First-principles data

Q: What does PBEsol+DMFT give for orthorhombic Cr3PtAu4 (space group #65) (remark: not the ground state)?
A: The long-time d-shell moment in the paramagnet (maximum over sites) is 4.431 μ_B and the maximum equal-time d-shell moment is 4.503 μ_B.

Q: What does r2SCAN meta-GGA give for tetragonal Sc4PS4 (space group #87)?
A: The volume per atom is 19.9 Å3/atom.

Q: What does r2SCAN meta-GGA give for V substituting for Ag in alpha′-Ag3In (space group Pm-3m) (1 in 24) (remark: doubtful)?
A: The substitution energy E_sub is 0.74 eV.

Task: estimate the rVV10 result for the neutral V_Al defect (site 1 of 2) in orthorhombic UNi2Al3 (space group #65) (36-atom supercell, referenced to the pure elements) (remark: doubtful: it includes the strain energy of another functional's geometry).
Answer: E_f 2.17 eV